PET-MAD-S 1.6 (machine-learned potential) gives V16AlIn [C2/m] a volume of 14.1 Å³/atom.
DFT-PBEsol predicts that a neutral aluminum vacancy (next to 11 Al, 1 Cu, 1 Ir and 2 Pt) in orthorhombic Al₈CuPt₂Ir [No. 21] (36-atom cell, from the pure elements) has a formation energy of 1.67 eV.
DFT-r2SCAN gives Ge2Si13C [Cm] a lattice constant a of 16.44 Å, a lattice constant b of 3.774 Å and a lattice constant c of 12.53 Å.
SOGGA predicts that an indium-on-germanium substitution in orthorhombic SnGeSi₆ [No. 38] (1 in 4) (remark: doubtful) has a substitution energy of 0.79 eV.
DFT-HSE06 predicts that a rhodium-on-tin substitution in pyrite-type SnO₂ [No. 205] (1 in 16) has a theoretical gap between filled and empty levels of 1.802 eV, a net spin moment of the cell of 1 μB and a largest spin moment on one atom of 0.729 μB.
DFT-r2SCAN gives monoclinic In₂ZnAg₄ [No. 12] a shortest distance between two atoms of 2.664 Å.
DFT-PBEsol gives a neutral silicon-on-tin antisite defect (site 2 of 2) in triclinic Sn₂Si₅CGe₆ [No. 1] (28-atom cell, from the pure elements) a formation energy of -0.32 eV.
PET-OMat-S (machine-learned potential) gives a cadmium-on-zinc substitution in tetragonal AlZn [No. 123] (1 in 16) a substitution energy of 0.47 eV.
HSE06+D3 gives a two-dimensional (2D) nanosheet of monoclinic ZrTeSe₄ [No. 12] (1 layer) a mean distance to the nearest neighbour of 2.709 Å, a height between the outermost atoms of 3.165 Å, a lattice constant a of 3.843 Å and a lattice constant b of 6.782 Å.
DFT-r2SCAN gives monoclinic Cd₃ZnMg₄Te₈ [No. 5] a hole mass (harmonic mean over directions) of 0.349 m_e and an energy of mixing from MgZnTe2 and MgCdTe2 in the I-42d structure of 3.302 meV/atom.
DFT (LDA) gives RuCo2Al3 [P4/mmm] (remark: doubtful: it includes the strain energy of another functional's geometry) a formation energy of -0.65 eV/atom.
HISS gives a sulfur-on-selenium substitution in a sheet of BiSeBr (1 in 12) a theoretical widest gap near the Fermi level of 2.482 eV and a theoretical gap between filled and empty levels of 2.482 eV.